Simulation summary

| Formula | Symmetry | Theory | Magnetization M [μB/atom] |
|---|---|---|---|
| RbCrF3 | P-62m, no. 189 | r2SCAN+U | 0.00 |